{"compound": "CrC", "space_group": "I4/mmm", "system": "on the lattice of CrN", "method": "DFT-PBEsol", "density of states within about 0.4 eV of the Fermi level [states/eV per atom]": 1.093, "largest spin moment on one atom [μB]": 0.123}
{"compound": "GeSiO4", "space_group": "#65", "system": "uniaxial strain ε = +3% along [010]", "method": "DFT-PBE", "theoretical smallest direct gap [eV]": 2.449}
{"compound": "HgZnSSe", "space_group": "#160", "method": "PET-MAD-S 1.6 (machine-learned potential)", "shear modulus (Hill average) [GPa]": 20.27, "Young's modulus (Hill average) [GPa]": 54.40, "elastic constant C11 [GPa]": 86.05, "elastic constant C12 [GPa]": 41.90, "elastic constant C13 [GPa]": 39.33, "elastic constant C33 [GPa]": 103.6}
{"compound": "B2PSb", "space_group": "P3m1", "method": "RPBE", "formation energy [eV/atom]": 0.15}